DFT results

Au3 Bi2 In1 (I4/mmm); PBEsol; lowest Γ-point phonon frequency excluding acoustic modes (imaginary reported as negative): 15.54 cm^-1
O3 Sr1 Zn2 (Immm); r2SCAN+D4; total (electronic + ionic) dielectric constant: 21